DFT results

[rev-vdW-DF2] MoF6 precursor or reactant on an unpassivated cubic TaN (100) surface, distorted, adsorbed without dissociation, 0.65/nm² (remark: the thin slab distorts; the surface is metastable, as it has a lower form; at best metastable, as a reacted form is lower in r2SCAN+rVV10): closest bonding distance of adsorbate F to surface Ta = 2.07 Å